r²SCAN gives an O atom (bonded to 1 In, 1 Ga and 1 Zn at 1.89 to 2.12 Å) (the higher in coupling of 2 such) in amorphous In-Ga-Zn-O (In:Ga:Zn = 2:2:1) (non-defective cell, melt-quench realization 6) (remark: such values missed their lab check; a learned potential made the glass) a ¹⁷O C_Q of 6.04 MHz and an electric-field-gradient (EFG) asymmetry η of 0.49.

HSE06 on r2SCAN geometries predicts that an O atom (bonded to 3 In; 2.87 Å from the defect) at an O vacancy (charge 0; the missing O was bonded to 3 In and 1 Ga; nearest metals Ga at 1.4 Å, In at 1.8 Å, In at 2.3 Å, In at 2.9 Å and Ga at 3.7 Å) in amorphous In-Ga-Zn-O (In:Ga:Zn = 3:2:1) (remark: such values missed their lab check; a learned potential made the glass; the structure isn't a minimum in HSE06) has a ¹⁷O C_Q of 6.01 MHz.

r²SCAN predicts that an O atom (bonded to 2 In and 2 Zn; 2.66 Å from the defect) at interstitial H (charge +1; as a hydroxyl; nearest metals Zn at 2.4 Å, In at 2.5 Å, In at 2.6 Å, In at 2.7 Å and In at 2.7 Å) in amorphous In-Ga-Zn-O (In:Ga:Zn = 4:1:1) (remark: such values missed their lab check; a learned potential made the glass) has a ¹⁷O C_Q of 2.45 MHz and an electric-field-gradient (EFG) asymmetry η of 0.41.

HSE06 on r2SCAN geometries gives an O atom (bonded to 1 In, 1 Ga and 1 Zn at 1.91 to 2.26 Å) in amorphous In-Ga-Zn-O (In:Ga:Zn = 3:1:2) (non-defective cell, melt-quench realization 5) (remark: such values missed their lab check; a learned potential made the glass) a ¹⁷O C_Q of 3.66 MHz.

LAK on r2SCAN geometries predicts that an O atom (bonded to 1 In, 1 Ga and 1 Zn; 3.89 Å from the defect) at an O vacancy holding one H (charge +1; as H on metal; the missing O was bonded to 2 Ga and 1 Zn; nearest metals Ga at 1.7 Å, Zn at 1.8 Å, Ga at 2.1 Å, Zn at 3.6 Å and In at 3.6 Å) in melt-quenched amorphous InGaZnO$_{4}$ (quench rate 3 K/ps) (remark: such values missed their lab check; a learned potential made the glass; includes a lasting rearrangement of the glass) has a ¹⁷O C_Q of 4.74 MHz.

r²SCAN predicts that an O atom (bonded to 3 In and 1 Zn at 1.96 to 2.25 Å) in amorphous In-Ga-Zn-O (In:Ga:Zn = 10:1:1) (non-defective cell, melt-quench realization 2) (remark: such values missed their lab check; a learned potential made the glass) has a ¹⁷O C_Q of 2.49 MHz and an electric-field-gradient (EFG) asymmetry η of 0.82.

HSE06 on r2SCAN geometries predicts that an O atom (bonded to 3 In; to 3 In and 1 Zn without the defect; 2.49 Å from the defect) at interstitial H (charge -1; as H on metal; nearest metals Zn at 1.6 Å, Zn at 1.8 Å, In at 2.9 Å, Zn at 3.0 Å and In at 3.3 Å) in amorphous In-Ga-Zn-O (In:Ga:Zn = 1:1:4) (remark: such values missed their lab check; a learned potential made the glass; usually not the lowest form at this charge) has a ¹⁷O C_Q of 4.67 MHz.

HSE06 on r2SCAN geometries predicts that an O atom (bonded to 1 In and 3 Zn at 1.95 to 2.11 Å) in amorphous In-Ga-Zn oxide (In:Ga:Zn = 1:1:2) (defect-free, quenched sample 4) (remark: such values missed their lab check; a learned potential made the glass) has a ¹⁷O C_Q of -2.84 MHz.